{"formula": "4H-SiC", "sg": "P63mc", "case": "Mg on Si's site next to interstitial F, on the hexagonal site of Si, net spin 1 μB at charge -2 and 0 μB at charge -3", "xc": "DD-r2SCAN", "remark": "one charge is never the lowest (negative U); the pair isn't bound at some charges; such values missed their lab check", "vertical optical emission energy, conduction band to defect, charge -2 before capture [eV]": 0.44, "vertical defect-to-conduction-band transition energy, initial charge -3 [eV]": 1.82, "vertical photoluminescence energy for hole capture at charge -3 [eV]": 1.68, "vertical photoionisation energy for hole release from charge state -2 [eV]": 3.06}
{"formula": "amorphous In-Ga oxide (In:Ga = 1:2)", "case": "O atom (bonded to 3 Ga at 1.86 to 2.00 Å), defect-free, quenched sample 6", "xc": "DFT-r2SCAN", "remark": "such values missed their lab check; a learned potential made the glass", "C_Q(¹⁷O) [MHz]": 5.57, "asymmetry ηQ of the quadrupole coupling tensor": 0.68}
{"formula": "cubic gallium monophosphide", "case": "Mg_{Ga}–Cd_{Ga} pair, charge -1, spin 1/2, about Cs symmetry, nucleus: Cd with 4 P at 2.48 to 2.52 Å, part of the defect, 2.52 Å from the atom with the most spin", "xc": "r2SCAN on HSE06 geometries", "site spin magnetisation (Voronoi-cell integration) [electrons]": 0.038}
{"formula": "(111)-oriented silicon with hydrogen surface termination outside the reaction site", "case": "band of the symmetric Si-H stretch of SiH3 bonded to Si (2 modes per cell) at the reacting site after the step Si2H6(g) → SiH3* + SiH3* (at two neighbouring top atoms (bare Si and bare Si)), cell area 1.2 nm²", "xc": "DFT-PBEsol", "remark": "the product may have lower forms", "intensity-weighted mean harmonic frequency [cm⁻¹]": 2128}
{"formula": "reaction Al(N(CH3)2)3* → Al(N(CH3)2)2* + N(CH3)2* on Al/Ni-terminated NiAl(110) precovered with 3.0 (EtCp) per nm²", "case": "surface cell area 1.64 nm²", "xc": "harmonic transition-state theory on RPBE//rev-vdW-DF2", "remark": "it may split as it lands; the layer rearranges into a higher form than its reference, and a lower one may exist; may be too fast, as any rise to the separated fragments isn't counted; the reactant is unbound in this method, so this means little", "log₁₀ of the forward rate constant kf (s⁻¹) at 200 °C": -29.5, "log₁₀ of the forward rate constant kf (s⁻¹) at 300 °C": -22.7, "log₁₀ of the forward rate constant kf (s⁻¹) at 400 °C": -18.0}
{"formula": "Zn substituting for Al at the Σ3 (111)[1-10] symmetric tilt grain boundary in CsCl-type RuAl", "case": "3.24 solute atoms per nm²", "xc": "r2SCAN + Landauer transport", "remark": "this method missed its lab check on pure metals' clean boundaries; may not be converged", "added area-specific resistance vs. the undoped boundary [fΩ m²]": -0.080, "resistance-area product [fΩ m²]": 1.42, "average probability of electron reflection [%]": 66.4, "Landauer conductance per unit area [×10¹⁵ S/m²]": 0.4665}
{"formula": "a rearranged form of fluorinated monoclinic HfO2(-111), with F, after adsorbing 4.6 HF per nm²", "case": "1.31 nm² cell", "xc": "r2SCAN+rVV10", "remark": "a rebuilt layer, which a real surface needn't reach; from a provisional projection", "bond-averaged ICOHP before surface treatment for the surviving backbonds to F and O of a surface Hf atom to which the treatment attaches 1 new F [eV]": -3.93, "average ICOHP per intact back bond to F or O on the modified surface, for surface Hf coordinated by 1 added F [eV]": -3.82}
{"formula": "SiO2 (amorphous, dried, strained and exposed Si, free OH: 1.4/nm²)", "case": "O atom (bonded to C; one of 2 alike) of intact adsorbed CoCp(CO)2, adsorption density 0.69 nm⁻²", "xc": "HSE06 ΔSCF on r2SCAN+rVV10 geometries", "remark": "not checked against measurements; one small patch, and a learned potential made the glass; the surface is metastable, as it has a lower form; at best metastable, as a reacted form is lower", "core-level O 1s binding-energy shift (relative to O bonded to C in gaseous CoCp(CO)2) [eV]": 1.13}